HSE06 ΔSCF on r²SCAN+rVV10 geometries gives a surface O atom (bonded to 2 H and Zn; donating an H bond to O; 0.6 Å above the adsorbate-free surface's top heavy atom) beside reacted TaCl5 (split into Cl4Ta (on O and Zn) and Cl (on Zn)) on hydroxylated wurtzite ZnO(0001), with 5.6 bridging OH per nm² (coverage 0.92 per nm²) (remark: its lab check passed, but had no case like this; the slab has an unscreened polarization field; the slab's own field lowers the top's lines by roughly 0.2 eV against the substrate's; other products may be lower) an O 1s core-level binding energy (CLBE, from the surface's pre-adsorption vacuum level, aligned to one measured peak) of 536.86 eV and a XPS chemical shift of O 1s from the substrate component of 3.74 eV.

HSE06 ΔSCF on r²SCAN+rVV10 geometries gives a surface O atom (bonded to H and Si, and to Ga of the adsorbate; donating an H bond to O; 0.1 Å below the adsorbate-free surface's top heavy atom) beside the adsorbed product of the step O-Ga(NMe2)2* + H → O-Ga(NMe2)(NMeCH2)* + H2 (earlier: Ga(NMe2)3 monomer binds at O-H and loses NMe2 as HNMe2) on α-cristobalite SiO$_{2}$(101) surface with 4.9 single silanol groups per nm² (coverage 0.61 × 10¹⁴ cm⁻²) (remark: its lab check passed, but had no case like this; the product may have lower forms) an O 1s core-level binding energy (CLBE, from the surface's pre-adsorption vacuum level, aligned to one measured peak) of 539.64 eV and a XPS chemical shift of O 1s from the substrate component of 1.69 eV.

PBEsol ΔSCF on r²SCAN+rVV10 geometries predicts that a surface O atom (bonded to H and Ga, and to Ti of the adsorbate; accepting an H bond from O, donating an H bond to O; 0.6 Å below the adsorbate-free surface's top heavy atom) beside the adsorbed product of the step O-H* + Ti(NMe2)4 → O-Ti(NMe2)3* + HNMe2 on hydroxyl-terminated beta-Ga$_{2}$O$_{3}$ (010) surface carrying 5.8 OH/nm² at terminal sites and 5.8 OH/nm² at bridging sites (coverage 0.73 × 10¹⁴ cm⁻²) (remark: its lab check passed, but had no case like this; the product may have lower forms) has an O 1s core-level binding energy (CLBE, from the surface's pre-adsorption vacuum level, aligned to one measured peak) of 536.38 eV and a XPS chemical shift of O 1s from the substrate component of 0.61 eV.

r²SCAN ΔSCF on r²SCAN+rVV10 geometries gives an O atom (bonded to C, and to Hf of the surface; accepting an H bond from O) of intact adsorbed acetylacetone (enol) on am-HfO$_{2}$ with a surface F concentration of 6.7 at./nm² (coverage 0.84 × 10¹⁴ cm⁻²) (remark: its lab check passed, but had no case like this; one small patch, and a learned potential made the glass; the surface is metastable, as it has a lower form) an O 1s core-level binding energy (CLBE, from the surface's pre-adsorption vacuum level, aligned to one measured peak) of 538.40 eV, a XPS chemical shift of O 1s from the substrate component of 2.77 eV, an initial-state component of the O 1s binding energy shift with respect to the substrate line of 1.98 eV and an O 1s final-state shift vs. the substrate line of 0.79 eV.

RPBE ΔSCF on r²SCAN+rVV10 geometries gives an O atom (in O2; bonded to O, and to 2 Pd of the surface) of reacted O3 (split into O2 (on Pd) and O (on Pd)) on bare Pd(111) (coverage 0.95 per nm²) (remark: other products may be lower) a binding energy of the O 1s photoemission line (zero at the Fermi level, calibrated using one measured line) of 531.18 eV.

HSE06 ΔSCF on r²SCAN+rVV10 geometries gives a surface O atom (bonded to 4 La; 1.0 Å below the adsorbate-free surface's top heavy atom) beside reacted Si2H6 (split into SiH3 (on O) and SiH3 (on La)) on bare hexagonal La2O3(0001) (coverage 0.83 per nm²) (remark: its lab check passed, but had no case like this; other products may be lower; a little less sure, as it converged slowly) an O 1s core-level binding energy (CLBE, from the surface's pre-adsorption vacuum level, aligned to one measured peak) of 532.91 eV.

r²SCAN ΔSCF on r²SCAN+rVV10 geometries gives an O atom (bonded to C and Ti, and to Ir of the surface; one of 3 alike) of intact adsorbed Ti(OiPr)4 on bare Ir(111) slab (coverage 0.63 × 10¹⁴ cm⁻²) (remark: its lab check passed, but had no case like this) a binding energy of the O 1s photoemission line (zero at the Fermi level, calibrated using one measured line) of 531.38 eV.

PBEsol ΔSCF on r²SCAN+rVV10 geometries gives an O atom (in a molecule with no bond to the surface; bonded to C; accepting 2 H bonds from O) of intact adsorbed 2,2,6,6-tetramethyl-3,5-heptanedione (enol) on (0001)-oriented α-Al$_{2}$O$_{3}$ with its surface hydroxylated to 15.3 bridging OH per nm² (coverage 0.73 × 10¹⁴ cm⁻²) (remark: its lab check passed, but had no case like this) an O 1s core-level binding energy (CLBE, from the surface's pre-adsorption vacuum level, aligned to one measured peak) of 536.55 eV and a XPS chemical shift of O 1s from the substrate component of 2.21 eV.

PBEsol ΔSCF on r²SCAN+rVV10 geometries predicts that an O atom (in C6O5W; bonded to C; 5.2 Å above the adsorbate-free surface's top heavy atom; one of 2 alike) of reacted W(CO)6 (split into C6O5W (on Al and N) and O (on Al)) on clean AlN(10-10) (coverage 1.08 × 10¹⁴ cm⁻²) (remark: its lab check passed, but had no case like this; other products may be lower) has an O 1s core-level binding energy (CLBE, from the surface's pre-adsorption vacuum level, aligned to one measured peak) of 537.93 eV.

r²SCAN ΔSCF on r²SCAN+rVV10 geometries gives an O atom (in C2H6InO3; bonded to 2 O) of the adsorbed product of the step O-InMe2* + O3 → O-InMe(CH2-OOOH)* (earlier: InMe3 binds at O-H and loses Me as CH4) on (111) facet of In$_{2}$O$_{3}$ in the bixbyite structure, hydroxylated to 3.4 bridging OH per nm² (coverage 0.56 × 10¹⁴ cm⁻²) (remark: its lab check passed, but had no case like this; the product may have lower forms; less sure, as electrons probably drifted into a level that the hole pulls down) an O 1s core-level binding energy (CLBE, from the surface's pre-adsorption vacuum level, aligned to one measured peak) of 539.09 eV, a XPS chemical shift of O 1s from the substrate component of 5.22 eV and an O 1s final-state shift vs. the substrate line of 0.49 eV.

r²SCAN ΔSCF on r²SCAN+rVV10 geometries predicts that an O atom (in O3Ru; bonded to Ru) of reacted RuO4 (split into O2Ru (on Ge and Si), O (on Ge and Si) and O (on Si)) on Cl:Si$_{0.5}$Ge$_{0.5}$(100)-(2×1) with both atoms of every dimer singly Cl-terminated (coverage 0.82 × 10¹⁴ cm⁻²) (remark: its lab check passed, but had no case like this; one random arrangement of the alloy; other products may be lower; less sure, as electrons probably drifted into a level that the hole pulls down) has an O 1s core-level binding energy (CLBE, from the surface's pre-adsorption vacuum level, aligned to one measured peak) of 536.11 eV.

r²SCAN ΔSCF on r²SCAN+rVV10 geometries predicts that a surface O atom (bonded to H and Ti, and to Ti of the adsorbate; donating an H bond to O; 0.3 Å above the adsorbate-free surface's top heavy atom) beside the adsorbed product of the step O-Ti(OtBu)3* + H2O → O-Ti(OH)(OtBu)2* + tBuOH (earlier: Ti(OtBu)4 binds at O-H and loses OtBu as tBuOH) on hydroxylated anatase TiO$_{2}$(001) surface (4.7 terminal OH/nm²) (coverage 0.78 × 10¹⁴ cm⁻²) (remark: its lab check passed, but had no case like this; the real surface's full reconstruction is left out; the product may have lower forms) has an O 1s core-level binding energy (CLBE, from the surface's pre-adsorption vacuum level, aligned to one measured peak) of 536.90 eV, a XPS chemical shift of O 1s from the substrate component of 1.24 eV, an initial-state component of the O 1s binding energy shift with respect to the substrate line of 0.12 eV and an O 1s final-state shift vs. the substrate line of 1.12 eV.